Computed values

orthorhombic MgBe$_{2}$H$_{6}$ (space group Ibam, No. 72) was studied in HSE06, where its calculated least direct gap equals 6.28 eV. Within r2SCAN, Mg2(CN2)Cl2 (space group C2/m) (no spin) is found to have a shear modulus of 32 GPa and a Young's modulus of 83 GPa. Within r2SCAN+U+rVV10, RbMnCl4 (space group P-1) is found to have a formation energy of -1.62 eV/atom. Within r2SCAN+U, orthorhombic NaMn$_{2}$F$_{6}$ (space group Cmmm, No. 65) is found to have a volume of 12.9 Å³/atom. monoclinic CuV$_{2}$O$_{4}$ (space group C2/m, No. 12) was studied in r2SCAN, where its largest atomic moment equals 1.27 μB, its magnetisation equals 0.47 T and its lead of parallel spins over the best other order equals 59 meV per magnetic atom. NaSH (space group R3m) (gap: G0W0) was studied in the Bethe-Salpeter equation (on r2SCAN's bands), where its binding energy of the lowest singlet exciton by the Bethe-Salpeter equation equals 0.583 eV, its height of the first bright exciton above the lowest singlet equals 0.000 meV, its separation of the lowest singlet from the first that isn't dark equals 0.000 meV, its total oscillator strength of the first bright exciton equals 3.79 per nm³ and its best-polarised oscillator strength of the first bright exciton equals 5.7 per nm³. trigonal K$_{2}$NaLiBe$_{2}$F$_{8}$ (space group P$\bar{3}$m1, No. 164) was studied in r2SCAN, where its formation energy equals -3.27 eV/atom. ScNb5Mn6Ga (space group R3m) was studied in r2SCAN, where its formation energy equals -0.11 eV/atom. monoclinic Ba$_{2}$SmBiO$_{6}$ (space group P2$_{1}$/c, No. 14) was studied in PBE, where its volume equals 16.8 Å³/atom. orthorhombic TlMn$_{2}$CrO$_{6}$ (space group Cmcm, No. 63) was studied in HSE06, where its band gap by HSE06 equals 3.00 eV. Within PBE, triclinic La$_{3}$Cr$_{2}$Ta$_{2}$O$_{12}$ (space group P1, No. 1) is found to have a formation energy of -2.86 eV/atom. tetragonal CsK$_{2}$BP$_{2}$ (space group I4/mmm, No. 139) was studied in r2SCAN+rVV10, where its density equals 2.35 g/cm³ and its cohesive energy equals 3.17 eV/atom.